DFT results

According to GFN1-xTB (tight binding), W2S3Se (Cm) (at 3 GPa) (remark: doubtful) has an effective mass of electrons of 0.60 mₑ.

According to optB88-vdW, BiSb3Se3Te3 (R3m) (remark: doubtful: the gap is so narrow that the bands may be inverted) has an effective mass of electrons of 0.17 mₑ.

At the r2SCAN level, HfGe2SiO8 (Pmmm) (on the lattice of HfSn2SiO8) shows an effective mass of electrons of 0.23 mₑ.

According to PBE+D3(BJ), CdZnSSe (#25) (at a pressure of 1 GPa) has an effective mass of electrons of 0.11 mₑ.